DFT results

When gaseous FeI (name: iron monoiodide) is calculated with ωB97M-V//ωB97X-D3(BJ), the Fe 4s character of the added electron's orbital in the geometry-optimised anion is 62 %, the Fe 3d character of the added electron's orbital in the geometry-optimised anion is 31 % and the root-mean-square (RMS) radius of the orbital occupied by the extra electron in the geometry-optimized anion is 1.9 Å.

When gaseous Fe(PF3) (name: (trifluorophosphine)iron) is calculated with ωB97M-V//ωB97X-D3(BJ), the Fe 4s character of the added electron's orbital in the geometry-optimised anion is 71 %, the Fe 3d character of the added electron's orbital in the geometry-optimised anion is 20 %, the contribution from outside the free atoms' occupied shells to the extra electron's orbital in the optimised anion is 6 % and the root-mean-square (RMS) radius of the orbital occupied by the extra electron in the geometry-optimized anion is 2.0 Å.